We ran DFT-PBEsol on HfTiPdCu (P4mm, tetragonal) and found that its K$_{0}$ is 152 GPa.
We ran EAM (force field) on a (10$\bar{1}$1) slab of PdAu$_{2}$ (R$\bar{3}$m, rhombohedral) (13.5 Å thick film) and found that its E$_{surf}$ is 1.3 J m⁻².
When SrCa3Al4O10 (P1) is calculated with DFT-HSE06, the calculated band-gap energy is 5.2 eV.
When the (11-20) surface of Ir3Co (P-6m2) (8.1 Å film) is calculated with optB88-vdW, the WF is 4.6 eV.
When a (111) slab of CuSn$_{2}$ (Fm$\bar{3}$m, cubic) (14.8 Å thick film) is calculated with r2SCAN+SOC, the WF is 4.3 eV.
When a (010) slab of ordered Si$_{0.5}$Sn$_{0.5}$ (Pnnm, orthorhombic) (12.7 Å layer with hydrogen surface passivation) is calculated with DFT-r2SCAN, the electron affinity χ is 3.5 eV.
When a (100) slab of BaPtPdIn$_{2}$ (P4/nmm, tetragonal) (9.5 Å thick film) is calculated with DFT-HSE06 (remark: doubtful: the cells may differ in a second way, such as a distortion that only some of them made, so their differences needn't come from the stated change), the electronic DOS in a window of about ±0.2 eV centered on the Fermi energy is 0.439 states/eV per atom.
We ran DFT-r2SCAN on a (100) slab of LaNi$_{2}$BiAs (P4/nmm, tetragonal) (4.4 Å thick film) (remark: doubtful: the cells may differ in a second way, such as a distortion that only some of them made, so their differences needn't come from the stated change) and found that its E$_{surf}$ is 0.7 J m⁻².
We ran DFT-r2SCAN on a (001) slab of cerium niobate (I4$_{1}$/a, tetragonal) (11.2 Å thick film) (remark: doubtful: it includes the strain energy of another functional's geometry) and found that its E$_{surf}$ is 0.5 J m⁻².
When a neutral S monovacancy (site 1 of 4) in Zr$_{2}$TiVS$_{8}$ (P$\bar{3}$m1, trigonal) (relative to the pure elements, supercell of 36 atoms) is calculated with SevenNet-0+D3(BJ) (machine-learned potential), the ΔE$_{f}$ is 2.0 eV.
When Sn on the Ge site in C38-type manganese aluminum germanide (site fraction 1/8) is calculated with AM05, the electronic DOS in a window of about ±0.4 eV centered on the Fermi energy is 0.528 states/eV per atom, the degree of spin polarisation around E$_{F}$ is -12.51 %, the net μ$_{spin}$ per cell is 17.03 μ_B and the maximum local spin moment is 2.182 μ_B.
When a neutral As monovacancy in B3 aluminum arsenide (54-atom cell, As-rich growth conditions) is calculated with PBEsol+D3 (remark: doubtful: it includes the strain energy of another functional's geometry), the ΔE$_{f}$ is 4.0 eV.
When a (110) slab of IrRh$_{3}$ (Pmmm, orthorhombic) (10.9 Å thick film) is calculated with SevenNet-0 (machine-learned potential), the E$_{surf}$ is 1.7 J m⁻².
When a sheet of Ga3SeS2 (Cm) (2 layers) is calculated with HISS, the calculated minimum direct energy gap is 3.136 eV and the orientationally averaged effective hole mass (harmonic average) is 5.195 m_e.
When a (100) slab of HfNb$_{4}$N$_{5}$ (I4/m, tetragonal) (14.1 Å thick film) is calculated with r2SCAN+SOC, the electronic DOS in a window of about ±0.2 eV centered on the Fermi energy is 0.300 states/eV per atom.
We ran DFT-PBEsol on a neutral H interstitial defect in CaRh$_{3}$Ga$_{2}$ (P6/mmm, hexagonal) (relative to the pure elements, supercell of 36 atoms) and found that its ΔE$_{f}$ is -0.7 eV.